crystal; system; theory; remark; result
reaction Ru(acac)2(CO)2* → Ru(acac)2(CO)* + CO* on Al-terminated RuAl(100) precovered with 14.9 Al per nm²; 1.61 nm² cell, acac: acetylacetonate; optB88-vdW//rev-vdW-DF2; "the same calculation in rev-vdW-DF2 missed its lab check on clean surfaces' barriers; the layer is metastable"; ETS relative to the gas-phase reactant -0.85 eV
reaction Ru(C6H6)(tmm)* → Ru(CH2C(CH)CH2)(C6H6)* + H* on Ru(0001) precovered with 10.1 H per nm²; 1.59 nm² cell, tmm: trimethylenemethane; r2SCAN+rVV10//rev-vdW-DF2; "the same calculation in rev-vdW-DF2 missed its lab check on clean surfaces' barriers; the search may have missed a lower arrangement of the layer; any barrier to entering the layer is left out"; ETS relative to the gas-phase reactant -1.17 eV
splitting of surface-bound HCOOH into surface-bound COOH and H on the rhodium (211) surface already carrying 1.7 ethylcyclopentadienyl ligands per square nanometer; periodic surface cell of 1.78 square nanometres; r2SCAN+rVV10//rev-vdW-DF2; "the same calculation in rev-vdW-DF2 missed its lab check on clean surfaces' barriers; any barrier to entering the layer is left out; the slab's lower magnetic state isn't used"; ETS relative to the gas-phase reactant -1.10 eV
dissociation of adsorbed MoO₂I₂ into adsorbed MoO₂I and I on CO-precovered Mo(321) (7.2 CO per nm²); periodic surface cell of 1.11 square nanometres; r2SCAN+rVV10//rev-vdW-DF2; "the same calculation in rev-vdW-DF2 missed its lab check on clean surfaces' barriers; the saddle has no imaginary mode on a rigid slab; the surface itself rearranges; the layer rearranges into a higher form than its reference, and a lower one may exist; the top lies below the separated reactants or products"; "ETS relative to the gas-phase reactant -5.06 eV; coverage-induced shift of the transition-state energy from its clean-surface value, both relative to the gas phase 2.58 eV"
reaction Al(CH3CH(CH2)CH3)3* → Al(CH3CH(CH2)CH3)2* + CH3CH(CH2)CH3* on Al/Cu-terminated θ-CuAl2(101); -; RPBE//rev-vdW-DF2; -; ETS relative to the gas-phase reactant 0.68 eV
the reaction Pt(CH3)3(Cp)* → Pt(CH3)2(Cp)* + CH3* on Si-terminated PtSi(011) (axes b < a < c) precovered with 5.7 Cl per nm²; 1.58 nm² cell; RPBE//rev-vdW-DF2; the surface itself rearranges; ETS relative to the gas-phase reactant 1.92 eV
surface reaction Co(CH₂CHCH₂)(CO)₃_ads → Co(CH₂CHCH)(CO)₃_ads + H_ads on single-crystal Co(0001); -; RPBE//rev-vdW-DF2; it probably has a faster way to split; ETS relative to the gas-phase reactant 0.43 eV
the reaction Ni(tmeda)Cl2* → Ni(tmeda)Cl* + Cl* on Ni/Si-terminated NiSi(111) precovered with 2.6 H per nm²; 1.54 nm² cell, tmeda: tetramethylethylenediamine; RPBE//rev-vdW-DF2; "any barrier to entering the layer is left out; may be bound too weakly, as this method favours another spin"; ETS relative to the gas-phase reactant 0.10 eV